formula & symmetry & theory & remark & result \\
\hline
GeNb$_{2}$O$_{6}$ & Cc, monoclinic & r²SCAN & signs depend on the cell's orientation & piezoelectric tensor component e$_{31}$ 0.61 C/m2; piezoelectric tensor component e$_{32}$ 0.32 C/m2; piezoelectric tensor component e$_{33}$ 0.33 C/m2; piezoelectric tensor component e$_{35}$ 0.33 C/m2 \\
ordered CdTe$_{0.875}$Se$_{0.125}$ & F$\bar{4}$3m, cubic & r2SCAN+rVV10 and r2SCAN & signs depend on the cell's orientation & piezoelectric tensor component e$_{14}$ -0.10 C/m2 \\
Ag$_{2}$BaGeSe$_{4}$ & I222, orthorhombic & r2SCAN+rVV10 and r2SCAN & signs depend on the cell's orientation & piezoelectric tensor component e$_{14}$ -0.01 C/m2; piezoelectric tensor component e$_{25}$ 0.13 C/m2; piezoelectric tensor component e$_{36}$ 0.05 C/m2 \\
SnTiO$_{4}$ & Cm, monoclinic & r²SCAN & signs depend on the cell's orientation & piezoelectric tensor component e$_{11}$ -0.82 C/m2; piezoelectric tensor component e$_{12}$ 0.31 C/m2; piezoelectric tensor component e$_{13}$ -0.27 C/m2; piezoelectric tensor component e$_{15}$ 0.36 C/m2; piezoelectric tensor component e$_{24}$ -0.10 C/m2; piezoelectric tensor component e$_{26}$ -0.28 C/m2 \\
ordered Ga$_{0.75}$Al$_{0.25}$Se & P6$_{3}$mc, hexagonal & r2SCAN+rVV10 and r2SCAN & signs depend on the cell's orientation & piezoelectric tensor component e$_{15}$ 0.00 C/m2; piezoelectric tensor component e$_{31}$ 0.03 C/m2; piezoelectric tensor component e$_{33}$ -0.07 C/m2 \\
CrTiO3 & P1 & r2SCAN+U and HSE06 & signs depend on the cell's orientation & piezoelectric tensor component e$_{21}$ -0.30 C/m2; piezoelectric tensor component e$_{22}$ -0.35 C/m2; piezoelectric tensor component e$_{23}$ 0.13 C/m2; piezoelectric tensor component e$_{24}$ 0.15 C/m2; piezoelectric tensor component e$_{25}$ -0.50 C/m2; piezoelectric tensor component e$_{26}$ -0.02 C/m2 \\
TiCrSbO$_{6}$ & P4$_{2}$nm, tetragonal & r2SCAN+U and HSE06 & signs depend on the cell's orientation & piezoelectric tensor component e$_{15}$ -0.49 C/m2; piezoelectric tensor component e$_{31}$ -0.50 C/m2; piezoelectric tensor component e$_{33}$ 0.16 C/m2 \\
HgCd3Te4 & P-4m2 & r2SCAN+rVV10 and r2SCAN & signs depend on the cell's orientation & piezoelectric tensor component e$_{15}$ -0.10 C/m2; piezoelectric tensor component e$_{31}$ -0.09 C/m2 \\
SnZrMg$_{2}$O$_{6}$ & R3, rhombohedral & r²SCAN & signs depend on the cell's orientation & piezoelectric tensor component e$_{11}$ -0.04 C/m2; piezoelectric tensor component e$_{14}$ -0.02 C/m2; piezoelectric tensor component e$_{15}$ 0.32 C/m2; piezoelectric tensor component e$_{22}$ 0.28 C/m2; piezoelectric tensor component e$_{31}$ -0.51 C/m2; piezoelectric tensor component e$_{33}$ -0.60 C/m2 \\
Cr$_{4}$AlPdS$_{8}$ & I$\bar{4}$m2, tetragonal & r2SCAN and PBEsol+U & signs depend on the cell's orientation & piezoelectric tensor component e$_{15}$ -0.17 C/m2; piezoelectric tensor component e$_{31}$ 0.17 C/m2 \\
LiNbO3-type nickel titanate & - & r2SCAN+U and HSE06 & signs depend on the cell's orientation & piezoelectric tensor component e$_{15}$ 2.22 C/m2; piezoelectric tensor component e$_{22}$ 0.86 C/m2; piezoelectric tensor component e$_{31}$ 0.76 C/m2; piezoelectric tensor component e$_{33}$ 1.48 C/m2 \\
GaMnSm$_{3}$S$_{7}$ & P6$_{3}$, hexagonal & r2SCAN and HSE06 & signs depend on the cell's orientation & piezoelectric tensor component e$_{14}$ -0.02 C/m2; piezoelectric tensor component e$_{15}$ 0.07 C/m2; piezoelectric tensor component e$_{31}$ 0.06 C/m2; piezoelectric tensor component e$_{33}$ -1.42 C/m2 \\
molybdenum sulfide selenide & P$\bar{6}$m2, hexagonal & r2SCAN+rVV10 and r2SCAN & signs depend on the cell's orientation & piezoelectric tensor component e$_{22}$ 0.00 C/m2 \\
SnSe2 & I-42d & r2SCAN+rVV10 and r2SCAN & signs depend on the cell's orientation & piezoelectric tensor component e$_{14}$ 0.00 C/m2; piezoelectric tensor component e$_{36}$ 0.18 C/m2 \\
Er2Be2GeO7 & P-421m & r²SCAN & signs depend on the cell's orientation & piezoelectric tensor component e$_{14}$ 0.29 C/m2; piezoelectric tensor component e$_{36}$ 0.20 C/m2 \\
HgCu$_{2}$SiTe$_{3}$S & Cm, monoclinic & r2SCAN+rVV10 and r2SCAN & signs depend on the cell's orientation & piezoelectric tensor component e$_{11}$ 0.41 C/m2; piezoelectric tensor component e$_{12}$ 0.19 C/m2; piezoelectric tensor component e$_{13}$ 0.17 C/m2; piezoelectric tensor component e$_{15}$ -0.38 C/m2; piezoelectric tensor component e$_{24}$ 0.19 C/m2; piezoelectric tensor component e$_{26}$ 0.03 C/m2 \\
MgZrWO6 & P42nm & r²SCAN & signs depend on the cell's orientation & piezoelectric tensor component e$_{15}$ -0.31 C/m2; piezoelectric tensor component e$_{31}$ -0.14 C/m2; piezoelectric tensor component e$_{33}$ -0.29 C/m2 \\
PdBa$_{4}$P$_{2}$ & I$\bar{4}$2d, tetragonal & r2SCAN+rVV10 and r2SCAN & signs depend on the cell's orientation & piezoelectric tensor component e$_{14}$ -0.08 C/m2; piezoelectric tensor component e$_{36}$ 0.27 C/m2 \\
BaGa2GeSe6 & P1 & r2SCAN+rVV10 and r2SCAN & signs depend on the cell's orientation & piezoelectric tensor component e$_{11}$ -0.09 C/m2; piezoelectric tensor component e$_{12}$ -0.02 C/m2; piezoelectric tensor component e$_{13}$ 0.01 C/m2; piezoelectric tensor component e$_{14}$ -0.17 C/m2; piezoelectric tensor component e$_{15}$ -0.29 C/m2; piezoelectric tensor component e$_{16}$ -0.04 C/m2 \\
SnSc$_{2}$NiO$_{6}$ & R3, rhombohedral & r2SCAN+U and HSE06 & signs depend on the cell's orientation & piezoelectric tensor component e$_{11}$ 0.12 C/m2; piezoelectric tensor component e$_{14}$ 0.12 C/m2; piezoelectric tensor component e$_{15}$ 0.25 C/m2; piezoelectric tensor component e$_{22}$ 0.17 C/m2; piezoelectric tensor component e$_{31}$ -0.16 C/m2; piezoelectric tensor component e$_{33}$ -0.38 C/m2 \\
TaFeRuAl & F-43m & r²SCAN & signs depend on the cell's orientation & piezoelectric tensor component e$_{14}$ -0.49 C/m2 \\
TaTiLaO$_{6}$ & C2, monoclinic & r²SCAN & signs depend on the cell's orientation & piezoelectric tensor component e$_{34}$ -0.04 C/m2; piezoelectric tensor component e$_{36}$ 0.08 C/m2 \\
Cu2Al2SeS3 & C2 & r²SCAN & signs depend on the cell's orientation & piezoelectric tensor component e$_{14}$ -0.03 C/m2; piezoelectric tensor component e$_{16}$ 0.08 C/m2; piezoelectric tensor component e$_{21}$ 0.08 C/m2; piezoelectric tensor component e$_{22}$ -0.05 C/m2; piezoelectric tensor component e$_{23}$ -0.13 C/m2; piezoelectric tensor component e$_{25}$ -0.06 C/m2 \\
WMg$_{2}$AgO$_{6}$ & P1, triclinic & r2SCAN and HSE06 & signs depend on the cell's orientation & piezoelectric tensor component e$_{21}$ 0.06 C/m2; piezoelectric tensor component e$_{22}$ 0.55 C/m2; piezoelectric tensor component e$_{23}$ 0.40 C/m2; piezoelectric tensor component e$_{24}$ 0.47 C/m2; piezoelectric tensor component e$_{25}$ 0.24 C/m2; piezoelectric tensor component e$_{26}$ 0.21 C/m2 \\